The etch step (*Si)SiBr3 + HBr(g) → *SiH + SiBr4(g) (HBr breaking the last Si-Si back bond; once the site has reacted with 2 HBr) on Si(100)-(2×1), with one H on each dimer atom (1.18 nm² cell) was studied in HSE06-D3(BJ)//r2SCAN+rVV10 with a ωB97M-V cluster correction (remark: not checked against measurements), where its adsorption energy before reaction (negative if bound) equals -0.23 eV.
Within r2SCAN+rVV10, the etch step (*O)SiF3 + H2O(g) → *OH + SiF3(OH)(g) (H2O breaking the last Si-O back bond; once the site has reacted with 1 HF) on amorphous SiO2 with 4.1 OH per nm² (at a site where one Si atom starts bonded to F at 1.56, F at 1.57, F at 1.57, O at 1.59 Å, 1.45 nm² cell) (remark: not checked against measurements; one patch of a glass that a learned potential made; one site of one small amorphous model; the surface is metastable, as it has a lower form) is found to have an adsorption energy before reaction (negative if bound) of -0.81 eV, a reaction energy (from the separated reactants to the separated products) of 0.33 eV, a reaction energy (from the separated reactants to the separated products, at the best site found) of 0.20 eV, a reaction energy (from the separated reactants to the adsorbed products, before desorption) of -0.63 eV and a desorption energy of the gaseous product of 0.96 eV.